{"formula": "ScHf₂Sn", "sg": "Cmcm", "xc": "DFT (r2SCAN)", "Sc–Sn nearest-neighbor distance [Å]": 2.98, "closest Hf–Hf contact distance [Å]": 3.03}
{"formula": "CaZr₂Pd₉", "sg": "P4/mmm", "xc": "DFT (r2SCAN)", "ω_p [eV]": 3.60, "v_F,rms [×10⁵ m/s]": 5.60, "ρ_0 × λ [×10⁻¹⁶ Ω m²]": 22.9, "smallest intraband plasma frequency [eV]": 3.52, "Drude plasma energy (maximum over directions) [eV]": 3.63, "ρλ product along the best axis [×10⁻¹⁶ Ω m²]": 21.7}